DFT results

r2SCAN+rVV10 run on methylated amorphous SiO2 (a model of SiOCH), with 2.8 Si-CH3 and 1.4 OH per nm², carrying the product of O-H* + Ru(cymene)(chd) → O-Ru(cymene)(chd·H)*, reaction Ru(cymene)(chd·H)* + H2 → RuH(cymene)(chd·H)* + H* (with that H on an atom that held the fragment), lateral cell area: 1.45 nm² (remark: one patch of a glass that a learned potential made; the slab may have a lower form) finished: H–O separation at the saddle point for the bond that forms = 1.78 Å, Ru–H separation at the saddle point for the bond that forms = 2.20 Å, H-H separation in the transition state, bond broken in the reaction = 0.78 Å, TS imaginary frequency (lower bound) = 357 cm-1